Simulation summary

Q: What does PBEsol on HSE06 geometries give for yttrium at an interstitial site (Yᵢ) in Si (charge 0, spin 3/2, about Td symmetry, nucleus: Y with 10 Si at 2.56 to 2.84 Å, part of the defect and with the most spin) (remark: the ground state is unsure; probably depends on the cell's size)?
A: The net spin within the atom's Voronoi cell is 0.304 electrons.

Task: estimate the HSE06 result for a tin atom occupying a silicon lattice site complexed with a carbon atom occupying an oxygen lattice site (SnSi–CO) in α-quartz O₂Si (charge +1, spin 1/2, about C1 symmetry, nucleus: Si with 4 O at 1.59 to 1.70 Å, 2.93 Å from the atom with the most spin) (remark: this charge is never the stable one).
Answer: net spin within the atom's Voronoi cell 0.007 electrons, s-orbital spin population in the atom's PAW sphere 0.002 electrons, l = 1 component of the spin population in the atom's PAW sphere 0.004 electrons and integrated d spin density inside the atomic PAW sphere 0.002 electrons

Task: estimate the HSE06 result for Cl on C's site next to a vacancy of Si in 4H-SiC in P63mc (4H polytype, charge 0, spin 1/2, on the hexagonal site of C and the quasi-cubic site of Si, about C1 symmetry, nucleus: Si with 4 C at 1.83 to 1.90 Å, 1.83 Å from the atom with the most spin).
Answer: net spin within the atom's Voronoi cell 0.007 electrons, s-orbital spin population in the atom's PAW sphere -0.004 electrons, l = 1 component of the spin population in the atom's PAW sphere -0.007 electrons and integrated d spin density inside the atomic PAW sphere 0.011 electrons

Q: What does DD-PBE0 on HSE06 geometries give for a boron atom occupying a hafnium lattice site (BHf) in m-HfO₂ (charge 0, spin 1/2, about C1 symmetry, nucleus: Hf with 7 O at 2.03 to 2.23 Å, 2.23 Å from the atom with the most spin)?
A: The net spin within the atom's Voronoi cell is -0.005 electrons.

Q: What does DD-PBE0 on HSE06 geometries give for oxygen at an interstitial site complexed with a phosphorus atom occupying a silicon lattice site (Oᵢ–P_Si) in β-N₄Si₃ (charge 0, spin 1/2, about Cs symmetry, nucleus: Si with 4 N at 1.72 to 1.73 Å, 1.72 Å from the atom with the most spin, mean of 2 alike)?
A: The net spin within the atom's Voronoi cell is 0.010 electrons.